Hf6Ge2B (P-62m) was studied in r2SCAN, where its field gradient Vzz (Ge) equals 4.66 ×10²¹ V/m², its field gradient's asymmetry (Ge) equals 0.00, its quadrupole coupling size (Ge) equals 22.1 MHz, its highest NQR line (Ge) equals 3.68 MHz, its field gradient Vzz (B) equals -0.99 ×10²¹ V/m² and its field gradient's asymmetry (B) equals 0.00. rhenium trichloride (R-3m) was studied in r2SCAN+rVV10, where its field gradient Vzz (Re) equals -14.3 ×10²¹ V/m², its field gradient's asymmetry (Re) equals 0.52, its quadrupole coupling size (Re) equals 672 MHz and its highest NQR line (Re) equals 193 MHz.